First-principles data

r2SCAN+rVV10 run on HF adsorbed on α-cristobalite SiO2(101) with 4.9 Si-H per nm², coverage 0.61 per nm², intact finished: net QTAIM charge of the adsorbate = -0.03 e, shift in the local vacuum level above the surface upon adsorption = 0.22 eV
r2SCAN+rVV10 run on NiCp2 adsorbed on Ru(0001), with a full layer of H in fcc hollows, associative (non-dissociative) adsorption at 0.99 nm⁻² finished: net QTAIM charge of the adsorbate = 0.21 e, change in work function on adsorption (ΔΦ) = -1.18 eV, adsorbate magnetic moment, Hirshfeld spin analysis, magnitude = 1.67 μB